First-principles data

LuCaS$_{2}$ (#123); TM; density of electronic states g(E) within roughly 0.2 eV on either side of the Fermi level 0.257 states/eV per atom; average Fermi velocity 8.574 10⁵ m/s
PdNiMg$_{2}$ (#225), same cell size and shape as Mg$_{2}$NiCu; HSE (remark: doubtful: the cells may be in different spin or electronic states, so their differences needn't come from the stated change); density of electronic states g(E) within roughly 0.2 eV on either side of the Fermi level 0.230 states/eV per atom
damiaoite (In$_{2}$Pt), +2.4% (111) biaxial strain, out-of-plane dimension fixed; HSE; density of electronic states g(E) within roughly 0.2 eV on either side of the Fermi level 0.346 states/eV per atom; average Fermi velocity 12.69 10⁵ m/s; ΔE vs. the undeformed cell 17.65 meV atom⁻¹; mean in-plane stress (negative in compression) 5.123 GPa
AlWTi (#63), same cell size and shape as VWAl; GGA-PBEsol; density of electronic states g(E) within roughly 0.2 eV on either side of the Fermi level 0.775 states/eV per atom; Drude plasma energy ħω_p averaged over directions 4.720 eV; direction-averaged ρλ 8.941 10⁻¹⁶ Ω m²
TiMoCu (P4/nmm), +0.75% biaxial strain in the (100) plane; GGA-PBEsol; density of electronic states g(E) within roughly 0.2 eV on either side of the Fermi level 0.531 states/eV per atom; Drude plasma energy ħω_p averaged over directions 4.603 eV; direction-averaged ρλ 11.16 10⁻¹⁶ Ω m²; ΔE vs. the undeformed cell 1.643 meV atom⁻¹; mean in-plane stress (negative in compression) 2.404 GPa
Ta3Ir5 (Amm2), at 12 GPa; r²SCAN; density of electronic states g(E) within roughly 0.2 eV on either side of the Fermi level 0.496 states/eV per atom
Pt$_{2}$MgSi (#139), same cell size and shape as MgPt$_{2}$Ga; TPSS; density of electronic states g(E) within roughly 0.2 eV on either side of the Fermi level 0.708 states/eV per atom; average Fermi velocity 4.114 10⁵ m/s
MnNiPdSe6 (P312); rVV10 (remark: not the ground state); density of electronic states g(E) within roughly 0.2 eV on either side of the Fermi level 0.416 states/eV per atom; electron spin polarization in an energy window around E$_{F}$ 0.03 %; Hill shear modulus 22.29 GPa; Young's modulus (Voigt–Reuss–Hill average) 58.82 GPa; elastic stiffness c11 125.0 GPa; elastic stiffness c12 44.90 GPa
Hf$_{5}$S (#12); LDA; density of electronic states g(E) within roughly 0.2 eV on either side of the Fermi level 1.058 states/eV per atom
CrB-type CaSi; BEEF-vdW; density of electronic states g(E) within roughly 0.2 eV on either side of the Fermi level 0.434 states/eV per atom; average Fermi velocity 3.586 10⁵ m/s; Drude plasma energy ħω_p averaged over directions 2.746 eV; direction-averaged ρλ 28.98 10⁻¹⁶ Ω m²
Cu2Sn2AsBiSb2 (C2); optPBE-vdW; density of electronic states g(E) within roughly 0.2 eV on either side of the Fermi level 0.160 states/eV per atom
Ba2Au (Fm-3m); HSE; density of electronic states g(E) within roughly 0.2 eV on either side of the Fermi level 1.140 states/eV per atom; average Fermi velocity 4.043 10⁵ m/s; elastic stiffness c11 39.96 GPa; elastic stiffness c12 8.30 GPa; elastic stiffness c44 -0.44 GPa
BaVN2 (P4/nmm); r²SCAN+rVV10; density of electronic states g(E) within roughly 0.2 eV on either side of the Fermi level 0.685 states/eV per atom
AgHf (#51); r²SCAN+SOC; density of electronic states g(E) within roughly 0.2 eV on either side of the Fermi level 0.915 states/eV per atom; average Fermi velocity 3.637 10⁵ m/s
MoZrHf$_{2}$C$_{4}$ (#47); BEEF-vdW (remark: doubtful: the average over energy may be far from the value at the Fermi level itself, and can even change the other way); density of electronic states g(E) within roughly 0.2 eV on either side of the Fermi level 0.382 states/eV per atom
BiAg$_{2}$In (#59); AM05; density of electronic states g(E) within roughly 0.2 eV on either side of the Fermi level 0.361 states/eV per atom